Computed values

Calculations on substitutional Ni on the S site in freestanding 2H-WS2 monolayer with HSE (remark: such sites, shapes and spins missed their lab check) yield a spin magnetic moment per supercell, charge state +1 of 1 Bohr magnetons, a nearest-neighbour Ni–W distance in charge state +1 of 2.63 angstrom, a net Bader charge of Ni in the +1 charge state of 0.23 e, a spin magnetic moment per supercell, charge state 0 of 0.0 Bohr magnetons, a nearest-neighbour Ni–W distance in charge state 0 of 2.50 angstrom and a net Bader charge of Ni in the 0 charge state of -0.02 e.

With HSE, we obtain for V_O near the m-HfO2(001)/a-SiO2 interface (2.5 Å into the monoclinic HfO2 from interface 1, at a site bonded to 4 Hf) (remark: one site in one model) a total spin magnetic moment (q = +1) of 1 Bohr magnetons, a minimum hafnium–hafnium separation across the vacancy in the +1 charge state of 3.46 angstrom and a largest atomic Hirshfeld spin population, on Hf, charge state +1 of 0.32 Bohr magnetons.